Simulation summary

crystal; space group; system; method; calculated band gap [eV]
Au₆LiAgZn₄; No. 139; -; mBEEF; 0.00
ordered NaIn₂I₁.₅Cl₁.₅; No. 5; -; HSE; 2.02
magnesium aluminate spinel; No. 227; uniaxial strain ε = -3% along [111]; HSE; 7.18
CGe₂Si₂; No. 44; -; r2SCAN+SOC; 0.00
RbCdBiI6; P312; at 3 GPa; LDA; 2.28
TaSnSe₂; No. 187; uniaxial strain ε = -2.25% along [1-100]; rev-vdW-DF2; 0.00
Sc₂S₂Se; No. 71; -; HSEsol; 2.06
manganese aluminum (MnAl); No. 221; -; GW (G₀W₀@PBEsol); 0.00
Mn₂PtB₂; No. 65; -; mBEEF; 0.00
BaBO₃; No. 1; external pressure of 3 GPa; HISS; 5.78
Tl₂HSBr; No. 11; uniaxial strain ε = +2% along [100]; LDA; 1.56
CsNaCdO₂; No. 12; -; HSE; 2.50